Within r²SCAN+D3(BJ)-ATM, Y5Ge3C in P63/mcm is found to have a density of electronic states g(E) within roughly 0.4 eV on either side of the Fermi level of 0.481 states/eV per atom. CsSnSbBr6 in P312 was studied in GGA-PBEsol, where its conduction-band effective mass equals 0.64 m_0. Within r²SCAN+SOC, a freestanding sheet of AlSiTe in R-3m (1 layer) is found to have an EA of 3.3 eV. Bi substituting for Ag (site 1 of 2) in 4H-Ag in P63/mmc (1 in 48) was studied in LDA (remark: doubtful: it includes the strain energy of another functional's geometry), where its substitution energy E_sub equals 0.6 eV.